At the r²SCAN+U level, RbNaUBr₆ (P-31c) shows a U–Br nearest-neighbor distance of 2.80 Å, a Na–Br nearest-neighbor distance of 2.97 Å and a Rb–Br nearest-neighbor distance of 3.45 Å.

According to r2SCAN, LaRhAl₄Ge₂ (P4/mmm) has a NN Ge–Ge separation of 2.43 Å, a Rh–Al nearest-neighbor distance of 2.52 Å and a La–Ge nearest-neighbor distance of 3.26 Å.

At the r2SCAN level, Rh₃PdGe₄ (Pm) shows a Rh–Ge nearest-neighbor distance of 2.43 Å and a Pd–Ge nearest-neighbor distance of 2.48 Å.

According to r2SCAN, alpha-lithium praseodymium tungstate has a W–O nearest-neighbor distance of 1.75 Å, a Li–O nearest-neighbor distance of 1.93 Å and a Pr–O nearest-neighbor distance of 2.44 Å.

According to r²SCAN+rVV10, AgBr₂Cl (Cm) has a NN Br–Br separation of 2.46 Å, a Br–Cl nearest-neighbor distance of 2.59 Å and an Ag–Cl nearest-neighbor distance of 2.64 Å.

At the r²SCAN+U+rVV10 level, Mn₃SnBr₈ (R-3m) shows a Mn–Br nearest-neighbor distance of 2.71 Å and a Sn–Br nearest-neighbor distance of 2.92 Å.

At the r2SCAN level, W₂Fe₂₁B₆ (Fm-3m) shows a Fe–B nearest-neighbor distance of 2.10 Å, a NN Fe–Fe separation of 2.35 Å and a W–Fe nearest-neighbor distance of 2.44 Å.

At the r2SCAN level, Ta₄W₃Cr (P4/mmm) shows a Ta–Cr nearest-neighbor distance of 2.73 Å and a Ta–W nearest-neighbor distance of 2.78 Å.

According to r2SCAN, YZn₅ (P6₃/mmc) has a NN Zn–Zn separation of 2.47 Å and an Y–Zn nearest-neighbor distance of 3.03 Å.

At the r2SCAN level, CsK₂Tl₃F₆ (C2/m) shows a Tl–F nearest-neighbor distance of 2.46 Å, a K–F nearest-neighbor distance of 2.57 Å and a Cs–F nearest-neighbor distance of 2.89 Å.

At the r2SCAN level, Ca6N3HCl2 (P-3m1) shows a Ca–N nearest-neighbor distance of 2.42 Å, a Ca–H nearest-neighbor distance of 2.67 Å and a Ca–Cl nearest-neighbor distance of 2.94 Å.

At the r2SCAN level, Na₂Ni₂NpS₄ (C2/m) shows a Ni–S nearest-neighbor distance of 2.32 Å, a Np–S nearest-neighbor distance of 2.70 Å and a Na–S nearest-neighbor distance of 2.93 Å.